- beta-HfMo2O8 (C2/c): a fit to the RPA's screening (on r2SCAN's bands) inverse range of the screening 1.38 Å⁻¹
- NaInS2 (R-3m), (10-14) surface: r2SCAN+rVV10 surface energy 0.47 J/m²
- Cu3CaS3 (R-3, no. 148): r2SCAN bulk modulus 71 GPa
- reidite (zirconium(IV) silicate) (I41/a, no. 88): HSE06 computed band gap 5.98 eV; vs lab value: ZrSiO4 (amorphous): band gap = 6.0 eV